{"formula": "MgNaSb", "sg": "P4/nmm, #129", "case": "uniaxial [110] strain of +1%", "xc": "DFT-PBEsol", "harmonic mean of the directional hole effective masses [m_e]": 0.388, "strain energy E_s [meV per atom]": 0.214, "σ_uniaxial (tensile > 0) [GPa]": 0.325}
{"formula": "LiLa2AuO2S2", "sg": "P-4m2", "xc": "DFT-PBEsol", "V/N [Å^3/atom]": 17.4}
{"formula": "Fe₁₅Pt", "sg": "Pm-3m, #221", "case": "uniaxial [001] strain of -0.5%", "xc": "DFT-PBEsol", "density of electronic states g(E) within roughly 0.4 eV on either side of the Fermi level [states/eV per atom]": 0.904, "spin polarization around the Fermi energy [%]": 16.44, "maximum local spin moment [μB]": 2.357, "strain energy E_s [meV per atom]": 0.188, "σ_uniaxial (tensile > 0) [GPa]": -0.912}
{"formula": "Cu3AgZn2Si2Te8", "sg": "C2", "case": "-0.5% biaxial strain in the (010) plane", "xc": "DFT-r2SCAN", "length of lattice vector a [Å]": 8.475, "b-axis length [Å]": 12.13, "lattice constant c [Å]": 8.487, "mass density [g/cc]": 5.731, "average distance from each atom to its closest neighbor [Å]": 2.573, "minimum first-shell distance around Cu [Å]": 2.540}
{"formula": "PtSnS₄", "sg": "P3m1, #156", "case": "ε_biax = -1% in the (0001) plane", "xc": "rev-vdW-DF2", "(0001) out-of-plane strain [%]": 1.113}
{"formula": "Zr5S4", "sg": "I4/m", "case": "at 5 GPa", "xc": "DFT-r2SCAN", "length of lattice vector a [Å]": 10.02, "lattice constant c [Å]": 3.513, "mass density [g/cc]": 5.504, "average distance from each atom to its closest neighbor [Å]": 2.638, "minimum first-shell distance around S [Å]": 2.629, "maximum distance from S to its first-shell neighbors [Å]": 2.710}
{"formula": "SnTe₂", "sg": "P6₃mc, #186", "case": "ε_biax = -1% in the (0001) plane", "xc": "r2SCAN+rVV10", "length of lattice vector a [Å]": 4.116, "lattice constant c [Å]": 13.03, "mass density [g/cc]": 6.498, "average distance from each atom to its closest neighbor [Å]": 2.957, "minimum first-shell distance around Sn [Å]": 2.955, "maximum distance from Sn to its first-shell neighbors [Å]": 2.963}
{"formula": "Sn₂Pb₃MgS₆", "sg": "P3m1, #156", "case": "lattice fixed to that of MgPb₃Sn₂Se₆", "xc": "DFT-PBEsol", "remark": "doubtful: the gap is so narrow that the bands may be inverted", "CBM effective mass [m_e]": 0.25}
{"formula": "C2H5N3O3", "sg": "Cc", "xc": "r2SCAN+D3(BJ)", "minimum first-shell distance around O [Å]": 1.019, "maximum distance from O to its first-shell neighbors [Å]": 1.240}
{"formula": "Al2PbZrO6", "sg": "R3", "case": "R3 order with 54% unlike pairs", "xc": "DFT-PBEsol", "ΔH_f [eV atom⁻¹]": -2.71}
{"formula": "TaTiSe₄", "sg": "C2/m, #12", "xc": "r2SCAN+rVV10", "density of electronic states g(E) within roughly 0.2 eV on either side of the Fermi level [states/eV per atom]": 0.419}
{"formula": "HfTaAl", "sg": "P63/mmc", "xc": "WC", "elastic modulus C33 [GPa]": 348.9, "elastic modulus C44 [GPa]": 62.08, "Voigt-Reuss-Hill Poisson ratio ν_VRH": 0.284, "polycrystalline longitudinal sound velocity [km/s]": 4.654, "polycrystalline shear wave velocity [km/s]": 2.557, "θ_D from elastic constants [K]": 324.0}
{"formula": "Ca2AgCuS2F2", "sg": "P-4m2", "case": "on the lattice of Sr2AgCuS2F2", "xc": "DFT-HSE06", "average distance from each atom to its closest neighbor [Å]": 2.511, "avg. NN distance at the Ca site (4 neighbors) [Å]": 2.408}
{"formula": "SnZn₃Ir₄", "sg": "I4/mmm, #139", "xc": "DFT-HSE06", "remark": "without LO-TO splitting", "highest-frequency Γ mode without LO–TO splitting [cm⁻¹]": 238}
{"formula": "SnZnP₁₄", "sg": "Pnma, #62", "case": "uniaxial [010] strain of +1.5%", "xc": "DFT-PBEsol", "wavenumber of the lowest-lying optical phonon at the Brillouin zone centre (negative if imaginary) [cm⁻¹]": 24.12}
{"formula": "PtRhScCd", "sg": "F-43m, #216", "xc": "vdW-DF-C09", "V/N [Å^3/atom]": 16.4}